Simulation summary

crystal & space group & functional & result \\
\hline
Au1 Ce1 K1 Te3 & P2$_{1}$/m & r²SCAN+rVV10 & Ce spin moment magnitude (with SOC) 0.30 μ_B; net spin magnetic moment including spin–orbit interaction 0.00 μB per formula unit \\
O8 P2 Ru1 Tl1 & R-3 & r²SCAN & Ru spin moment magnitude (with SOC) 1.49 μ_B \\
Y3Np2O10 & C2/m & r²SCAN & Np spin moment magnitude (with SOC) 1.36 μ_B; net spin magnetic moment including spin–orbit interaction 2.79 μB per formula unit \\
Ba3 Mn2 O9 Pu1 & P-3m1 & r²SCAN+U & Mn spin moment magnitude (with SOC) 3.03 μ_B; Pu spin moment magnitude (with SOC) 2.98 μ_B; net spin magnetic moment including spin–orbit interaction 9.86 μB per formula unit \\
Hf3 Ti1 V8 & Cm & r²SCAN & Ti spin moment magnitude (with SOC) 0.55 μ_B; net spin magnetic moment including spin–orbit interaction 3.90 μB per formula unit \\
Fe4Pd4Pt & I4/mmm & r²SCAN & Fe spin moment magnitude (with SOC) 3.30 μ_B; Pd spin moment magnitude (with SOC) 0.38 μ_B; Pt spin moment magnitude (with SOC) 0.44 μ_B; net spin magnetic moment including spin–orbit interaction 14.69 μB per formula unit \\
Li2AgPuCl8 & P-1 & r²SCAN+U & Ag spin moment magnitude (with SOC) 0.33 μ_B; Pu spin moment magnitude (with SOC) 3.68 μ_B \\
Ag2 F9 Hg1 K3 & C2/m & r²SCAN & Ag spin moment magnitude (with SOC) 0.37 μ_B \\